At the r2SCAN level, a Co₃PtRh(11-20) slab in R3m (7.8 Å thick layer) shows a surface energy of 2.15 J/m2.